Simulation summary

Si3H8* dissociation to SiH3SiH2SiH2* + H* over Si-precovered, Si-terminated NbSi2(10-12) (13.7 adatoms/nm²), 1.53 nm² surface supercell by harmonic transition-state theory on RPBE//rev-vdW-DF2 (remark: the layer has a lower arrangement that the search missed) => log10 of the backward rate constant in s⁻¹ (300 °C, per site at unit coverages) -1.7, log10 of the reaction probability per collision from the gas (300 °C) -14.4
dissociation of adsorbed SiCl3I into adsorbed SiCl2I and Cl on Si/Ti-terminated C54 TiSi2(131) (a < b < c setting) by harmonic transition-state theory on RPBE//rev-vdW-DF2 (remark: it probably has a faster way to split; further bonds break past the saddle) => log10 of the backward rate constant in s⁻¹ (300 °C, per site at unit coverages) -2.6, log10 of the reaction probability per collision from the gas (300 °C) 0.0
the reaction MoOF4* → MoOF3* + F* on Mo(110) precovered with 10.7 O per nm², 1.12 nm² cell by harmonic transition-state theory on optB88-vdW//rev-vdW-DF2 (remark: the same calculation in rev-vdW-DF2 missed its lab check on clean surfaces' barriers; the layer rearranges into a higher form than its reference, and a lower one may exist; the layer has a lower arrangement that the search missed) => log10 of the backward rate constant in s⁻¹ (300 °C, per site at unit coverages) 3.1
SiH3CH3* dissociating into SiH2CH3* and H* on Ru/Si-terminated RuSi (CsCl type) (110) precovered with 3.1 PF3 per square nanometre, 0.97 nm² surface supercell by harmonic transition-state theory on optB88-vdW//rev-vdW-DF2 (remark: the same calculation in rev-vdW-DF2 missed its lab check on clean surfaces' barriers) => log10 of the backward rate constant in s⁻¹ (300 °C, per site at unit coverages) 9.2, log10 of the reaction probability per collision from the gas (300 °C, if the layer doesn't block it) 0.0
N(CH3)2* dissociation to CH3NCH2* + H* over Al-precovered, Al-terminated Al3Ta(110) (17.2 adatoms/nm²), 1.4 nm² surface supercell by harmonic transition-state theory on rev-vdW-DF2 (remark: this method missed its lab check on clean surfaces' barriers; the surface itself rearranges; the barrier may be too high, as the path starts above the reactants' lowest state; the saddle has no imaginary mode on a rigid slab) => log10 of the backward rate constant in s⁻¹ (300 °C, per site at unit coverages) 5.5
bond-breaking step Si3H8* → SiH3SiH2* + SiH3* on Ni/Si-terminated NiSi(111) with a pre-adsorbed iPr-dad layer of 0.6 nm⁻², 1.54 nm² cell, iPr-dad: 1,4-diisopropyl-1,4-diazabutadiene by harmonic transition-state theory on rev-vdW-DF2 (remark: this method missed its lab check on clean surfaces' barriers; a lower path, on which other bonds change too, may exist) => log10 of the backward rate constant in s⁻¹ (300 °C, per site at unit coverages) -5.2, log10 of the reaction probability per collision from the gas (300 °C, if the layer doesn't block it) -3.8
the reaction Zr(CH3O)(MeCp)2(CH3)* → Zr(CH3O)(MeCp)2(CH2)* + H* on Al-terminated D023-ZrAl3(110) by harmonic transition-state theory on RPBE//rev-vdW-DF2 => log10 of the backward rate constant in s⁻¹ (300 °C, per site at unit coverages) 2.4, log10 of the reaction probability per collision from the gas (300 °C) -16.6
AlI2* → AlI* + I* on the Al-terminated NiAl(100) surface by harmonic transition-state theory on r2SCAN+rVV10//rev-vdW-DF2 (remark: the same calculation in rev-vdW-DF2 missed its lab check on barriers) => log10 of the backward rate constant in s⁻¹ (300 °C, per site at unit coverages) 5.5